Calculations on Ar_i in Al7BN8 in Cm, monoclinic (ordered phase of the alloy) with r²SCAN (remark: the spin is unsure; a lower state may be missing) yield a number of unpaired electrons in the 0 charge state of 0.0, a number of unpaired electrons in the -1 charge state of 1, a number of unpaired electrons in the -2 charge state of 0.0 and a m_loc(Ar), q = -1, PAW-sphere projection of 0.02 μB.